[SG4] La4PtZn3 in P4/mmm, neutral La on the Zn site (La_Zn) (14-fold site), 32-atom cell, from the pure elements (remark: doubtful: it includes the strain energy of another functional's geometry): formation energy = 0.87 eV
[SevenNet-l3i5 (machine-learned potential)] CaZn3F8 in Cm, neutral Zn vacancy (V_Zn) (site 1 of 3), 36-atom cell, from the pure elements: formation energy = 7.53 eV
[LDA] ScZn3GaO6 in R3m, neutral Zn vacancy (site 3 of 3), 33-atom cell, from the pure elements (remark: doubtful: it includes the strain energy of another functional's geometry): formation energy = 6.46 eV
[r2SCAN] Zr3PdNiCuAl3 in P-6, neutral Pd on the Al site (Pd_Al), 27-atom cell, from the pure elements: formation energy = 0.46 eV
[MACE-MPA-0 (machine-learned potential)] YbIr2 in Fd-3m, neutral Ir vacancy, 24-atom cell, Yb-rich: formation energy = 0.66 eV
[r2SCAN+D3(BJ)-ATM] Mo2PtAl9 in R3, neutral Al on the Mo site (Al_Mo) (next to 9 Al and 3 Pt), 48-atom cell, from the pure elements: formation energy = -0.76 eV
[PBEsol] NaMg2AlS4 in I-42m, neutral Na vacancy, 64-atom cell, from the pure elements: formation energy = 3.63 eV
[PET-OMat-S (machine-learned potential)] La2Pd4Ga3Si in C222, neutral Pd vacancy (site 3 of 3), 30-atom cell, from the pure elements: formation energy = 1.78 eV
[HSE06] Sc5CSe4 in I4/m, neutral Sc self-interstitial (Sc_i), 30-atom cell, from the pure elements (remark: doubtful: it includes the strain energy of another functional's geometry): formation energy = 3.92 eV
[PET-OMat-S (machine-learned potential)] HfCo2Ga in P6_3/mmc, neutral Co vacancy (V_Co), 32-atom cell, from the pure elements: formation energy = 0.89 eV
[HSE06+D3(BJ)] tetragonal BiOBr in P4/nmm, neutral Br vacancy (V_Br), 24-atom cell, from the pure elements (remark: doubtful: it includes the strain energy of another functional's geometry): formation energy = 3.77 eV
[r2SCAN+SOC] Sc4GaC2Bi in P-6m2, neutral Sc vacancy (V_Sc) (site 1 of 2), 32-atom cell, from the pure elements: formation energy = 4.74 eV
[SevenNet-0 (machine-learned potential)] ordered BaIn3.5Al0.5 in P-4m2, neutral interstitial H (H_i), 40-atom cell, from the pure elements: formation energy = 0.03 eV
[r2SCAN] K3Cu2O4 in Cmcm, neutral K vacancy (V_K) (6-fold site), 36-atom cell, from the pure elements: formation energy = 2.16 eV
[PBEsol] Ba4Ag3Cu in Pmm2, neutral Ba vacancy (next to 3 Ag and 4 Cu), 32-atom cell, from the pure elements: formation energy = 1.69 eV
[r2SCAN] YAuSi in Pnma, neutral Si-on-Au antisite, 24-atom cell, from the pure elements (remark: doubtful: it includes the strain energy of another functional's geometry): formation energy = 1.00 eV